r²SCAN run on 4H-SiC (P63mc), Cl on C's site next to interstitial C, on the hexagonal site of C, net spin 1 μB at charge 0 and 0 μB at charge -1 (remark: it has rearranged away from the named sites; such values missed their lab check) finished: reorganization energy in charge state 0, from the optimized geometry of charge state -1 = 0.42 eV, Huang–Rhys S of the final charge state 0 after a vertical transition at the geometry of charge state -1 = 5.8, effective phonon energy ħΩ in charge state 0, along the 0/-1 configuration coordinate = 65 meV, reorganization energy in charge state -1, from the optimized geometry of charge state 0 = 0.33 eV, Huang–Rhys S of the final charge state -1 after a vertical transition at the geometry of charge state 0 = 4.7, effective phonon energy ħΩ in charge state -1, along the 0/-1 configuration coordinate = 61 meV
HISS run on baddeleyite-type HfO2, N-Ta pair (N_O–Ta_Hf), O sublattice position coordinated by 4 Hf atoms, mean separation 2.20 Å, total spin magnetization 1 μB (charge state +1), 0 μB (charge state 0), metastable state of the +1 defect (remark: one charge is never the lowest (negative U); such values missed their lab check) finished: reorganization energy in charge state +1, from the optimized geometry of charge state 0 = 1.31 eV, Huang–Rhys S of the final charge state +1 after a vertical transition at the geometry of charge state 0 = 41, effective phonon energy ħΩ in charge state +1, along the +1/0 configuration coordinate = 28 meV, reorganization energy in charge state 0, from the optimized geometry of charge state +1 = 1.43 eV, Huang–Rhys S of the final charge state 0 after a vertical transition at the geometry of charge state +1 = 40, effective phonon energy ħΩ in charge state 0, along the +1/0 configuration coordinate = 31 meV
r²SCAN run on β-Si3N4, B-O pair (B_Si–O_N), N sublattice position coordinated by 3 Si atoms, mean separation 1.74 Å, total spin magnetization 1 μB (charge state -1), 0 μB (charge state -2), metastable state of the -2 defect (remark: one charge is never the lowest (negative U); the pair isn't bound at some charges; such values missed their lab check) finished: reorganization energy in charge state -1, from the optimized geometry of charge state -2 = 1.85 eV, Huang–Rhys S of the final charge state -1 after a vertical transition at the geometry of charge state -2 = 35, effective phonon energy ħΩ in charge state -1, along the -1/-2 configuration coordinate = 49 meV, reorganization energy in charge state -2, from the optimized geometry of charge state -1 = 1.23 eV, Huang–Rhys S of the final charge state -2 after a vertical transition at the geometry of charge state -1 = 20, effective phonon energy ħΩ in charge state -2, along the -1/-2 configuration coordinate = 56 meV
r²SCAN run on low quartz (SiO2), Zr-vacancy pair (Zr_Si–V_O), overall spin moment 0 μB when the defect charge is +2, 1 μB when it is +1, metastable arrangement when it is +1 (remark: it has rearranged away from the named sites; one charge is never the lowest (negative U); an unsure charge correction; such values missed their lab check) finished: reorganization energy in charge state +2, from the optimized geometry of charge state +1 = 1.26 eV, reorganization energy in charge state +1, from the optimized geometry of charge state +2 = 1.83 eV